MS-B86bl gives the (010) surface of PtNi2 in Cmcm (11.0 Å film) an electronic density of states near the Fermi level (within about 0.2 eV) of 1.018 states/eV per atom and a maximum site-projected spin moment of 0.920 μ_B.

GGA-PBEsol gives an Al substitutional on C (AlC) in Ag1 B1 C4 N4 in #215 (1/16 substitution) a cell parameter a of 5.656 Å, an average distance from the dopant site to its nearest neighbor of 1.796 Å and an atomic volume change ΔΩ/Ω_0 of -1.798 %.

AM05 gives the (10-10) face of Cu4 Si2 Ti3 in #189 (20.9 Å thick) (remark: doubtful: it includes the strain energy of another functional's geometry) a surface energy of 2.62 J m⁻².

GGA-PBEsol predicts that a neutral missing Mn atom (Va_Mn) (next to 3 Mn, 5 Ru and 6 V) in Mn3 Ru3 V2 in #160 (simulation box of 32 atoms) (remark: doubtful) has an electronic density of states near the Fermi level (within about 0.4 eV) of 0.870 states/eV per atom, a spin polarisation near the Fermi level of 50.82 %, a cell spin magnetic moment of 20.73 μ_B and a maximum site-projected spin moment of 2.984 μ_B.

HSE predicts that a neutral missing F atom (VF) in Cd1 F6 Mg1 Rb2 in #225 (30-atom supercell, elemental reference states) (remark: doubtful: it includes the strain energy of another functional's geometry) has an E_f of 5.55 eV.

r²SCAN predicts that Zr3TiN4 in Cmmm has an electronic density of states near the Fermi level (within about 0.4 eV) of 0.367 states/eV per atom.

HISS predicts that the (1 1 0) face of C1 Te1 Y3 in #63 (14.6 Å thick) has a vacuum work function of 2.89 eV.

r2SCAN+rVV10 gives a neutral missing F atom (VF) in Cs2 F6 Fe1 Rb1 in #225 (simulation box of 30 atoms) (remark: doubtful: the run may have ended in a false, metastable or unconverged electronic or spin state) a maximum site-projected spin moment of 4.074 μ_B.

r²SCAN gives a neutral P-on-Se antisite defect (PSe) (site 1 of 2) in P1 S1 Sc4 Se2 in #10 (simulation box of 32 atoms) a mean radial shift ⟨Δr⟩ of the defect's first neighbours (negative if inward) of -0.136 Å and a maximum change in position of a host atom of 0.141 Å.

r2SCAN+D3(BJ) gives Hf1 S6 Sn2 in #12 an average distance from Sn to its 6 nearest neighbors of 2.567 Å.

HSE gives a neutral missing Re atom (VRe) in Br6 Rb2 Re1 in #225 (simulation box of 36 atoms) (remark: not the ground state; doubtful) a calculated largest spacing between adjacent energy levels near the Fermi level of 0.945 eV and a calculated E_LUMO − E_HOMO of 0.945 eV.

GGA-PBEsol gives the (110) surface of Mg4La2AuAg in Amm2 (9.9 Å film) an electronic density of states near the Fermi level (within about 0.2 eV) of 0.792 states/eV per atom.

HSEsol gives the (10-10) surface of Y6AlSb2 in P-62m (21.2 Å film) a calculated energy gap of 0.00 eV.

HSE predicts that the (1 0 1) face of Al3 Co2 Zn1 in #123 (10.9 Å thick) has a calculated energy gap of 0.00 eV.

HSE predicts that the (11-20) surface of NaAcTe2 in R-3m (4.7 Å film) has an ionization energy of 5.45 eV.

r2SCAN-L gives Ga1 N1 Ta3 in #63 a cell volume per atom of 14.4 A^3/atom.

HSE predicts that a neutral missing S atom (VS) (site 2 of 2) in Cd5 S2 Se3 in #8 (30-atom supercell, elemental reference states) has an E_f of 3.09 eV.

vdW-DF3-opt2 predicts that a Br substitutional on Te (BrTe) (site 2 of 4) in Cd5 Hg3 Se2 Te6 in #25 (1/12 substitution) (remark: doubtful) has a substitution energy E_sub of -0.44 eV.

r2SCAN+rVV10 gives an isolated sheet of Cl3 Co1 in #162 (layer count 3) an energy of cleavage of 0.23 J m⁻².

r²SCAN gives As2 In5 P3 in #5 a cell parameter a of 13.38 Å, a unit-cell parameter b of 5.986 Å, a c-axis lattice parameter of 9.462 Å, a density ρ of 5.060 g/cm3, a mean NN distance of 2.576 Å and a β (conventional cell) of 135.0 degrees.

GGA-PBEsol predicts that C2 Mo1 N2 Ti3 in #5 has an electronic density of states near the Fermi level (within about 0.4 eV) of 0.376 states/eV per atom.

r²SCAN predicts that a neutral Ti vacancy (next to 8 Rh and 6 Ti) in Ti3MnRh4 in P4/mmm (32-atom cell) (remark: not the ground state) has an electronic density of states near the Fermi level (within about 0.4 eV) of 0.571 states/eV per atom, a spin polarisation near the Fermi level of -5.72 %, a cell spin magnetic moment of 18.03 μ_B and a maximum site-projected spin moment of 3.990 μ_B.

SOGGA gives the (1 1 1) face of Pu1 Rh3 in #221 (6.8 Å thick) a calculated energy gap of 0.00 eV. Measurements on bulk Pu1 Rh3 (AuCu3 type, Pm-3m) find a band gap of 0 eV (metallic, no gap).

r²SCAN predicts that Pt1 Ru1 Sn1 Ti1 in #44 has a bulk modulus K of 208 GPa.